Computed values

unsupported (-111) nanosheet comprising 6 cationic layers of m-HfO2 (P21/c), bare, doped with 1 La for Hf and 1 F for O per 44 Å² cell, dopants in the second cation layer / r²SCAN+rVV10 (remark: this method missed its lab check) / segregation energy from the film's middle (negative if favorable): -0.105 eV per La
a free-standing (101) film of 6 cation layers cut from tetragonal (P42/nmc) ZrO2, indexed on a 3.6 × 3.6 × 5.2 Å cell, bare, doped with 1 La for Zr and 1 interstitial H per 45 Å² cell, dopants in the outermost cation layer / LDA on r²SCAN+rVV10 geometries (remark: the same calculation in r2SCAN+rVV10 missed its lab check) / segregation energy from the film's middle (negative if favorable): -2.647 eV per La